| Compound | System | Functional | Remark | Core-level W 4f7/2 binding energy (from the Fermi level, calibrated to one measured line) [eV] | Core-level W 4f7/2 binding-energy shift (relative to the substrate's own line) [eV] |
|---|---|---|---|---|---|
| clean W(110) | surface W atom (bonded to 10 W, and to C and S of the adsorbate; level with the adsorbate-free surface's top heavy atom) beside reacted PhSH (split into C6H5S (on W) and H (on W)), coverage 0.88 per nm² | RPBE ΔSCF on r2SCAN+rVV10 geometries | its lab check passed, but had no case like this; other products may be lower | 31.47 | 0.08 |